DFT results

With rVV10, we obtain for 1T-tantalum diselenide in P-3m1 (uniaxially strained by -2% along [1-100]) an electronic density of states near the Fermi level (within about 0.2 eV) of 0.537 states/eV per atom, a mean carrier speed at the Fermi energy of 5.116 10⁵ m/s, an energy relative to the unstrained structure of 3.411 meV/atom and a uniaxial stress (+ tensile, − compressive) of -2.419 GPa.
Calculations on PdCuSc2 in Fm-3m (in the PdCuAl2 lattice) with HSE06 hybrid DFT yield an electronic density of states near the Fermi level (within about 0.2 eV) of 0.414 states/eV per atom and a mean carrier speed at the Fermi energy of 7.552 10⁵ m/s.
Calculations on Ca2PdPtN2 in Pmmm with revTPSS yield an electronic density of states near the Fermi level (within about 0.2 eV) of 0.396 states/eV per atom.
Calculations on AgNi in Pm-3m with HSE06 hybrid DFT yield an electronic density of states near the Fermi level (within about 0.2 eV) of 0.834 states/eV per atom, a spin polarization near the Fermi level of -77.76 %, an arithmetic mean of the Voigt and Reuss shear moduli of 131.5 GPa, a VRH Young's modulus of 322.5 GPa, a single-crystal elastic constant C11 of 260.5 GPa and a single-crystal elastic constant C12 of 164.4 GPa.
Calculations on Mg4AuAl in I422 with BEEF-vdW yield an electronic density of states near the Fermi level (within about 0.2 eV) of 0.409 states/eV per atom.
With HSEsol, we obtain for WTaGeSi3 in Amm2 an electronic density of states near the Fermi level (within about 0.2 eV) of 0.195 states/eV per atom.
Calculations on W2Nb3C5 in P-6m2 with DFT (PBEsol) yield an electronic density of states near the Fermi level (within about 0.2 eV) of 0.523 states/eV per atom, an arithmetic mean of the Voigt and Reuss shear moduli of 175.2 GPa, a VRH Young's modulus of 446.5 GPa, a single-crystal elastic constant C11 of 558.7 GPa, a single-crystal elastic constant C12 of 214.1 GPa and a single-crystal elastic constant C13 of 157.2 GPa.
With DFT-LDA, we obtain for Ni4AuSn3 in P4/mmm (in the Ni4AuGa3 lattice) an electronic density of states near the Fermi level (within about 0.2 eV) of 0.384 states/eV per atom.
Calculations on manganese in R-3m (at 15 GPa) with r2SCAN-L yield an electronic density of states near the Fermi level (within about 0.2 eV) of 1.344 states/eV per atom and a mean carrier speed at the Fermi energy of 2.954 10⁵ m/s.
With r2SCAN meta-GGA, we obtain for Ir2TiAl4 in R-3m an electronic density of states near the Fermi level (within about 0.2 eV) of 0.308 states/eV per atom.
Calculations on WPd6Zn in P4/mmm with r2SCAN meta-GGA yield an electronic density of states near the Fermi level (within about 0.2 eV) of 0.329 states/eV per atom.
Calculations on VMo5 in Cmmm with r2SCAN meta-GGA yield an electronic density of states near the Fermi level (within about 0.2 eV) of 0.500 states/eV per atom, an isotropically averaged Drude plasma energy of 7.119 eV and an orientation-averaged ρλ product of 8.136 10⁻¹⁶ Ω m².